First-principles data

Task: estimate the r2SCAN+rVV10 result for monoclinic BF5Pd (C2/c, #15).
Answer: electron mass parallel to the c-axis 3.7 m_0